Simulation summary

Crystal; Space group; Theory; Calculated band gap [eV]
tetragonal Cd5Au3; I4/mcm; r²SCAN; 0.0